DFT results

Ba₃Ga₃Si [#44], (011)-oriented surface, Ba-terminated, with Ga and Ga beneath / DFT-r2SCAN / work function φ: 2.38 eV
ZrSiO₄ [#141], substitutional P on the Si site neighboring substitutional N on the O site / DFT-HSE06 (remark: the host may rearrange around N_O–P_Si(+3)) / association energy (N_O⁺² + P_Si⁺¹ → (N_O-P_Si)⁺³, positive means attraction): -0.77 eV
InGaZnO₄ [#10], zinc divacancy, an ordered alloy / DFT-r2SCAN (remark: v_Zn–v_Zn(0) can rearrange into a lower defect; v_Zn–v_Zn can rearrange into a lower defect; the host may rearrange around v_Zn(+1); a lower state of v_Zn(+1) may be missing) / association energy (V_Zn⁻¹ + V_Zn⁺¹ → (V_Zn-V_Zn)⁰, positive means attraction): 1.50 eV
Yb₂MgSi₂ [#127], (100)-oriented surface, terminated by half a plane of Mg, with Si beneath / DFT-r2SCAN / outward relaxation of surface Mg atoms relative to the slab center: -0.16 Å